First-principles data

Q: What does r²SCAN give for a neutral Al vacancy in Co5GaAl2B2 (P4/mbm) (Al-rich)?
A: The unrelaxed formation energy E_f is 3.28 eV.

Task: estimate the r²SCAN result for a neutral vacancy on the tin sublattice in CaSn₂O₅ (No. 2) (Wyckoff 2i, x = 0.37, y = 0.74, z = 0.76, tin-rich growth).
Answer: unrelaxed formation energy E_f 11.87 eV and Δμ_tot 2 μB

Task: estimate the r²SCAN result for a neutral vacancy on the gallium sublattice in MgGa₂SiN₄ (No. 121) (gallium chemical potential at its upper limit).
Answer: unrelaxed formation energy E_f 8.03 eV

Q: What does r²SCAN give for a neutral vacancy on the tin sublattice in ScMn₆Sn₆ (No. 191) (Wyckoff 2c, x = 1/3, y = 2/3, z = 0, Sn-rich growth)?
A: The unrelaxed formation energy E_f is 2.04 eV.

Q: What does r2SCAN+rVV10 give for a neutral Bi vacancy in Ca3Bi2Te6 (R-3m) (Bi-rich)?
A: The unrelaxed formation energy E_f is 2.80 eV.

Q: What does r²SCAN give for a neutral vacancy on the tin sublattice in chalcopyrite ZnSnN₂ (tin chemical potential at its upper limit)?
A: The unrelaxed formation energy E_f is 7.80 eV.

Task: estimate the r²SCAN result for a neutral vacancy on the carbon sublattice in SiC (No. 156) (1a site (0, 0, 0.15), C-rich conditions).
Answer: unrelaxed formation energy E_f 5.38 eV and Δμ_tot 0.0 μB

Q: What does r²SCAN give for a neutral vacancy on the platinum sublattice in Sr₃ZnPtO₆ (No. 167) (platinum chemical potential at its upper limit)?
A: The unrelaxed formation energy E_f is 7.64 eV.

Q: What does r²SCAN give for a neutral Zn vacancy in Sr9Cu2Zn4O14 (C2/m) (site 4i at 0.39 0 0.8, Zn-rich)?
A: The unrelaxed formation energy E_f is 5.83 eV.

Task: estimate the r²SCAN result for a neutral vacancy on the germanium sublattice in scheelite ZrGeO₄ (germanium chemical potential at its upper limit).
Answer: unrelaxed formation energy E_f 11.68 eV